Formula; Symmetry; System; Method; Computed band gap [eV]
Pt2CdZn; Pmmm; on the lattice of Pt2AgZn; MS0; 0.00
LT-TiPtGe; -; -; LC-ωPBE; 5.95